{"formula": "AlN", "case": "Be atom occupying an Al lattice site neighboring an Y atom occupying an Al lattice site (Be_Al–Y_Al), charge 0, spin 1/2, about C1 symmetry, nucleus: N with 1 Be at 1.79 Å and 3 Al at 1.88 to 1.89 Å, 2.61 Å from the atom with the most spin", "xc": "PBEsol on HSE06 geometries", "¹⁴N isotropic hyperfine coupling constant [MHz]": 13.7, "dipolar hyperfine coupling T of ¹⁴N (A∥ = A_iso + 2T) [MHz]": 9.19, "e²Qq/h (¹⁴N) [MHz]": 1.37, "integrated spin magnetization in the atom's Voronoi volume [electrons]": 0.184}